Relaxed structures from a DFT study of Ni substituting for W at the (112)[1-10] symmetric tilt grain boundary in C11b WSi2

They can include metastable forms and reference structures, such as a clean host or a free molecule. Learned potentials proposed many of the starting structures, and made any amorphous part.

A periodic cell (NiSi112W55), relaxed in r2SCAN with the first 20 atoms held:
168
Lattice="9.0838 0 0 4.5419 9.0292 0 0 0 28.2656" pbc="T T T"
W 1.135 0.499 0
W 5.677 0.499 0
W 5.677 5.014 0
W 10.219 5.014 0
Si 3.406 3.992 1.119
Si 7.948 3.992 1.119
Si 7.948 8.506 1.119
Si 12.49 8.506 1.119
Si 5.677 2.716 1.341
Si 10.219 2.716 1.341
Si 5.677 7.231 1.341
Si 10.219 7.231 1.341
Si 5.677 2.716 26.925
Si 10.219 2.716 26.925
Si 5.677 7.231 26.925
Si 10.219 7.231 26.925
Si 3.406 3.992 27.147
Si 7.948 3.992 27.147
Si 7.948 8.506 27.147
Si 12.49 8.506 27.147
W 3.406 1.676 2.215
W 7.948 1.676 2.215
W 3.406 6.19 2.216
W 7.947 6.19 2.216
Si 1.135 0.538 2.761
Si 5.677 0.538 2.764
Si 5.677 5.054 2.763
Si 10.219 5.055 2.763
Si 3.406 3.942 3.559
Si 7.947 3.942 3.559
Si 7.947 8.454 3.559
Si 12.489 8.454 3.559
W 5.676 2.805 4.105
W 10.218 2.805 4.103
W 5.676 7.319 4.103
W 10.218 7.32 4.104
Si 3.406 1.683 4.76
Si 7.946 1.683 4.76
Si 3.404 6.199 4.762
Si 7.948 6.199 4.762
Si 1.134 0.539 5.421
Si 5.676 0.544 5.428
Si 5.676 5.057 5.425
Si 10.218 5.057 5.425
W 3.404 3.947 6.111
W 7.948 3.947 6.111
W 7.951 8.458 6.113
W 12.484 8.458 6.113
Si 5.676 2.827 6.723
Si 10.218 2.823 6.713
Si 5.676 7.336 6.718
Si 10.218 7.34 6.725
Si 3.406 1.685 7.411
Si 7.945 1.685 7.411
Si 3.407 6.199 7.419
Si 7.944 6.199 7.419
W 1.134 0.561 8.023
W 5.675 0.568 8.046
W 5.676 5.085 8.036
W 10.217 5.073 8.056
Si 3.409 3.963 8.718
Si 7.942 3.963 8.718
Si 7.946 8.478 8.716
Si 12.488 8.478 8.716
Si 10.217 2.796 9.32
Si 5.675 2.834 9.383
Si 5.675 7.339 9.386
Si 10.217 7.352 9.392
W 3.395 1.713 10.034
W 7.955 1.713 10.033
W 3.394 6.205 10.051
W 7.957 6.205 10.051
Si 1.133 0.575 10.557
Si 5.676 0.576 10.594
Si 5.675 5.089 10.591
Si 10.217 5.109 10.573
Si 3.38 3.956 11.413
Si 7.97 3.956 11.412
Si 7.948 8.497 11.385
Si 12.486 8.497 11.386
Ni 10.215 2.711 11.679
W 5.676 2.846 11.925
W 10.217 7.332 11.932
W 5.675 7.393 11.931
Si 3.412 1.831 12.794
Si 7.937 1.831 12.794
Si 3.394 6.316 12.816
Si 7.957 6.316 12.817
Si 10.217 4.79 12.932
Si 5.674 0.52 13.014
Si 1.134 0.592 12.991
Si 5.675 5.061 13.012
W 3.506 4.058 14.15
W 7.933 8.561 14.12
W 12.501 8.561 14.119
W 7.844 4.058 14.151
Si 1.134 0.55 15.241
Si 10.218 5.039 15.189
Si 5.676 0.543 15.255
Si 5.675 5.043 15.267
Si 3.408 1.824 15.475
Si 7.943 1.824 15.475
Si 3.402 6.333 15.463
Si 7.949 6.333 15.463
W 10.217 2.85 16.339
W 5.675 7.375 16.339
W 10.218 7.361 16.321
W 5.676 2.838 16.359
Si 3.41 3.989 16.895
Si 7.941 3.989 16.895
Si 7.945 8.501 16.891
Si 12.49 8.501 16.891
Si 1.134 0.584 17.682
Si 5.676 0.582 17.686
Si 5.676 5.102 17.69
Si 10.218 5.097 17.668
W 3.405 1.718 18.23
W 7.946 1.718 18.23
W 3.403 6.236 18.227
W 7.949 6.236 18.227
Si 5.676 2.838 18.898
Si 10.218 2.839 18.885
Si 5.676 7.356 18.887
Si 10.218 7.352 18.879
Si 3.404 3.979 19.552
Si 7.948 3.979 19.552
Si 7.947 8.493 19.551
Si 12.489 8.493 19.551
W 1.134 0.577 20.236
W 5.676 0.576 20.234
W 5.676 5.093 20.236
W 10.218 5.091 20.23
Si 3.404 1.696 20.849
Si 7.948 1.696 20.849
Si 3.405 6.212 20.847
Si 7.948 6.212 20.847
Si 5.676 2.834 21.545
Si 10.218 2.835 21.542
Si 5.676 7.349 21.544
Si 10.218 7.348 21.542
W 3.405 3.954 22.158
W 7.947 3.954 22.158
W 7.948 8.469 22.158
W 12.489 8.469 22.158
Si 1.135 0.552 22.839
Si 5.676 0.552 22.839
Si 5.676 5.067 22.84
Si 10.218 5.067 22.837
Si 3.406 1.691 23.504
Si 7.948 1.691 23.504
Si 3.406 6.206 23.503
Si 7.948 6.206 23.504
W 5.677 2.811 24.166
W 10.219 2.811 24.165
W 5.677 7.326 24.165
W 10.219 7.326 24.164
Si 3.406 3.946 24.707
Si 7.948 3.946 24.707
Si 7.948 8.461 24.707
Si 12.489 8.461 24.707
Si 1.135 0.543 25.499
Si 5.677 0.543 25.499
Si 5.677 5.058 25.5
Si 10.219 5.058 25.499
W 3.406 1.679 26.053
W 7.948 1.679 26.053
W 3.406 6.194 26.053
W 7.948 6.194 26.053

A periodic cell (NiSi112W55), relaxed in r2SCAN with the first 20 atoms held:
168
Lattice="9.0838 0 0 4.5419 9.0292 0 0 0 28.2656" pbc="T T T"
W 1.135 0.499 0
W 5.677 0.499 0
W 5.677 5.014 0
W 10.219 5.014 0
Si 3.406 3.992 1.119
Si 7.948 3.992 1.119
Si 7.948 8.506 1.119
Si 12.49 8.506 1.119
Si 5.677 2.716 1.341
Si 10.219 2.716 1.341
Si 5.677 7.231 1.341
Si 10.219 7.231 1.341
Si 5.677 2.716 26.925
Si 10.219 2.716 26.925
Si 5.677 7.231 26.925
Si 10.219 7.231 26.925
Si 3.406 3.992 27.147
Si 7.948 3.992 27.147
Si 7.948 8.506 27.147
Si 12.49 8.506 27.147
W 3.406 1.678 2.207
W 7.948 1.678 2.207
W 3.406 6.193 2.207
W 7.948 6.193 2.208
Si 1.135 0.54 2.759
Si 5.677 0.54 2.759
Si 5.677 5.055 2.759
Si 10.219 5.055 2.759
Si 3.406 3.943 3.551
Si 7.948 3.944 3.553
Si 7.948 8.458 3.552
Si 12.49 8.458 3.552
W 5.677 2.807 4.091
W 10.219 2.807 4.091
W 5.677 7.322 4.091
W 10.219 7.322 4.091
Si 3.406 1.685 4.752
Si 7.948 1.686 4.753
Si 3.406 6.201 4.752
Si 7.948 6.201 4.753
Si 1.135 0.547 5.416
Si 5.677 0.547 5.416
Si 5.677 5.062 5.415
Si 10.218 5.062 5.415
W 3.406 3.947 6.093
W 7.948 3.948 6.096
W 7.948 8.462 6.096
W 12.49 8.463 6.097
Si 5.678 2.825 6.708
Si 10.218 2.825 6.708
Si 5.678 7.34 6.711
Si 10.218 7.34 6.711
Si 3.406 1.685 7.401
Si 7.947 1.69 7.406
Si 3.406 6.204 7.398
Si 7.948 6.203 7.404
W 1.136 0.566 8.015
W 5.675 0.566 8.015
W 5.676 5.083 8.012
W 10.219 5.083 8.012
Si 3.406 3.966 8.688
Si 7.948 3.971 8.704
Si 7.948 8.481 8.706
Si 12.49 8.483 8.703
Si 5.681 2.826 9.353
Si 10.213 2.826 9.353
Si 5.677 7.342 9.364
Si 10.218 7.342 9.365
W 3.406 1.706 10.017
W 7.948 1.698 10.01
W 3.406 6.218 10.015
W 7.948 6.226 10.017
Si 1.134 0.565 10.575
Si 5.678 0.565 10.576
Si 5.685 5.082 10.575
Si 10.21 5.082 10.575
Si 3.406 3.964 11.291
Si 7.947 3.98 11.365
Si 7.947 8.49 11.381
Si 12.489 8.484 11.367
W 5.7 2.823 11.877
W 10.195 2.823 11.877
W 5.68 7.342 11.91
W 10.215 7.342 11.91
Si 3.405 6.311 12.747
Si 3.406 1.837 12.769
Si 7.948 1.782 12.78
Si 7.948 6.295 12.794
Si 1.143 0.53 13.017
Si 5.668 0.53 13.017
Si 5.659 5.024 13.024
Si 10.234 5.024 13.024
Ni 3.405 4.095 13.594
W 7.947 3.973 14.13
W 7.947 8.529 14.129
W 12.49 8.499 14.127
Si 1.174 0.531 15.261
Si 5.637 0.532 15.261
Si 5.667 5 15.255
Si 10.231 5 15.255
Si 3.405 1.923 15.412
Si 7.948 1.773 15.483
Si 3.406 6.293 15.487
Si 7.948 6.289 15.472
W 5.701 2.809 16.406
W 10.193 2.809 16.406
W 5.681 7.329 16.353
W 10.214 7.329 16.354
Si 3.406 3.949 16.914
Si 7.947 3.984 16.898
Si 7.947 8.495 16.883
Si 12.489 8.47 16.883
Si 1.141 0.556 17.691
Si 5.67 0.556 17.691
Si 5.691 5.076 17.7
Si 10.203 5.076 17.701
W 7.947 1.695 18.248
W 3.405 6.205 18.237
W 3.405 1.694 18.268
W 7.947 6.227 18.255
Si 5.674 2.82 18.919
Si 10.22 2.82 18.919
Si 5.678 7.335 18.902
Si 10.216 7.335 18.902
Si 3.405 3.962 19.559
Si 7.947 3.968 19.561
Si 7.947 8.479 19.56
Si 12.489 8.476 19.556
W 1.13 0.56 20.252
W 5.681 0.56 20.252
W 5.675 5.08 20.257
W 10.219 5.079 20.257
Si 3.405 1.684 20.861
Si 7.947 1.686 20.86
Si 3.405 6.198 20.865
Si 7.947 6.201 20.863
Si 5.676 2.821 21.558
Si 10.219 2.821 21.558
Si 5.677 7.337 21.555
Si 10.218 7.337 21.555
W 3.405 3.944 22.172
W 7.947 3.945 22.17
W 7.947 8.46 22.171
W 12.489 8.459 22.168
Si 1.135 0.544 22.85
Si 5.676 0.544 22.85
Si 5.677 5.059 22.851
Si 10.218 5.059 22.852
Si 3.406 1.683 23.514
Si 7.947 1.684 23.512
Si 3.406 6.199 23.513
Si 7.947 6.199 23.512
W 5.676 2.805 24.176
W 10.219 2.805 24.176
W 5.677 7.32 24.175
W 10.219 7.32 24.175
Si 3.406 3.942 24.713
Si 7.947 3.942 24.713
Si 7.948 8.457 24.714
Si 12.489 8.457 24.713
Si 1.135 0.539 25.506
Si 5.677 0.539 25.506
Si 5.677 5.054 25.506
Si 10.219 5.054 25.506
W 3.406 1.677 26.06
W 7.948 1.677 26.059
W 3.406 6.192 26.059
W 7.948 6.192 26.059

A slab (NiSi112W55), relaxed in r2SCAN with the first 20 atoms held:
168
Lattice="9.0838 0 0 4.5419 9.0292 0 0 0 40.47" pbc="T T F"
Si 5.676 2.762 17.906
Si 10.218 2.762 17.906
Si 5.676 7.276 17.906
Si 10.218 7.276 17.906
Si 3.405 4.038 18.129
Si 7.947 4.038 18.129
Si 7.947 8.552 18.129
Si 12.489 8.552 18.129
W 1.134 0.542 19.252
W 5.676 0.542 19.252
W 5.676 5.057 19.252
W 10.218 5.057 19.252
Si 3.405 4.036 20.371
Si 7.947 4.036 20.371
Si 7.947 8.551 20.371
Si 12.489 8.551 20.371
Si 5.676 2.761 20.596
Si 10.218 2.761 20.596
Si 5.676 7.275 20.596
Si 10.218 7.275 20.596
Si 3.401 6.687 6.529
Si 7.947 6.69 6.527
Si 3.292 2.05 6.61
Si 8.052 2.044 6.611
W 5.673 2.847 7.367
W 5.674 7.332 7.373
W 10.215 7.371 7.372
Ni 10.215 2.816 7.702
Si 7.932 8.585 7.9
Si 12.499 8.587 7.897
Si 3.397 3.981 7.965
Si 7.951 3.979 7.964
Si 10.216 5.121 8.45
Si 5.674 0.633 8.488
Si 5.674 5.121 8.492
Si 1.132 0.6 8.556
W 3.39 6.244 9.248
W 7.958 6.245 9.248
W 3.363 1.743 9.274
W 7.985 1.743 9.274
Si 5.674 2.852 9.872
Si 5.673 7.364 9.878
Si 10.215 7.38 9.87
Si 10.216 2.855 9.97
Si 3.405 4.004 10.527
Si 7.943 4.003 10.527
Si 7.945 8.509 10.516
Si 12.486 8.509 10.516
W 1.132 0.591 11.232
W 5.674 0.609 11.198
W 5.674 5.117 11.207
W 10.215 5.122 11.196
Si 3.4 1.724 11.846
Si 7.947 1.724 11.846
Si 3.404 6.245 11.833
Si 7.943 6.245 11.833
Si 5.674 2.862 12.525
Si 10.216 2.862 12.544
Si 5.674 7.374 12.528
Si 10.216 7.383 12.52
W 3.403 3.992 13.152
W 7.945 3.992 13.152
W 7.951 8.5 13.152
W 12.481 8.5 13.152
Si 1.132 0.586 13.818
Si 5.674 0.592 13.809
Si 5.674 5.106 13.815
Si 10.216 5.109 13.812
Si 3.404 1.726 14.493
Si 7.945 1.726 14.493
Si 3.403 6.243 14.488
Si 7.946 6.244 14.488
W 5.675 2.851 15.15
W 10.217 2.852 15.154
W 5.675 7.366 15.153
W 10.216 7.366 15.152
Si 3.404 3.989 15.692
Si 7.945 3.989 15.692
Si 7.946 8.501 15.691
Si 12.487 8.501 15.691
Si 1.133 0.585 16.482
Si 5.675 0.585 16.479
Si 5.675 5.099 16.48
Si 10.217 5.101 16.48
W 3.405 1.722 17.041
W 7.946 1.722 17.041
W 3.405 6.237 17.039
W 7.946 6.237 17.039
W 3.405 1.721 21.464
W 7.947 1.721 21.464
W 3.406 6.235 21.464
W 7.947 6.235 21.464
Si 1.135 0.585 22.018
Si 5.676 0.585 22.018
Si 5.677 5.099 22.018
Si 10.218 5.099 22.018
Si 3.406 3.987 22.809
Si 7.947 3.987 22.809
Si 7.948 8.502 22.809
Si 12.489 8.502 22.809
W 5.677 2.852 23.352
W 10.218 2.852 23.352
W 5.677 7.366 23.352
W 10.218 7.366 23.352
Si 3.406 1.73 24.011
Si 7.948 1.73 24.011
Si 3.406 6.245 24.01
Si 7.948 6.245 24.01
Si 1.135 0.592 24.683
Si 5.677 0.592 24.683
Si 5.677 5.107 24.683
Si 10.219 5.107 24.683
W 3.406 3.993 25.355
W 7.948 3.993 25.355
W 7.948 8.507 25.355
W 12.49 8.507 25.355
Si 5.677 2.869 25.975
Si 10.219 2.869 25.975
Si 5.677 7.384 25.975
Si 10.219 7.384 25.975
Si 3.406 1.732 26.66
Si 7.948 1.732 26.66
Si 3.406 6.247 26.66
Si 7.948 6.247 26.66
W 1.135 0.613 27.294
W 5.677 0.613 27.294
W 5.677 5.128 27.294
W 10.219 5.128 27.294
Si 3.406 4.001 27.957
Si 7.948 4.001 27.957
Si 7.948 8.516 27.957
Si 12.49 8.516 27.957
Si 5.677 2.864 28.621
Si 10.219 2.864 28.621
Si 5.677 7.379 28.621
Si 10.219 7.379 28.621
W 3.407 1.742 29.259
W 7.949 1.742 29.259
W 3.407 6.257 29.259
W 7.949 6.257 29.259
Si 1.136 0.618 29.922
Si 5.678 0.618 29.922
Si 5.678 5.133 29.922
Si 10.22 5.133 29.922
Si 3.407 3.991 30.586
Si 7.949 3.991 30.586
Si 7.949 8.506 30.586
Si 12.491 8.506 30.586
W 5.678 2.877 31.201
W 10.22 2.877 31.201
W 5.678 7.392 31.201
W 10.22 7.392 31.201
Si 3.407 1.74 31.984
Si 7.949 1.741 31.984
Si 3.407 6.255 31.984
Si 7.949 6.255 31.984
Si 1.136 0.633 32.477
Si 5.678 0.633 32.477
Si 5.678 5.148 32.477
Si 10.22 5.148 32.477
W 3.406 3.953 33.094
W 7.948 3.953 33.094
W 7.948 8.467 33.094
W 12.49 8.467 33.094
Si 5.677 3.355 33.966
Si 10.219 3.355 33.966
Si 5.677 7.87 33.966
Si 10.219 7.87 33.966
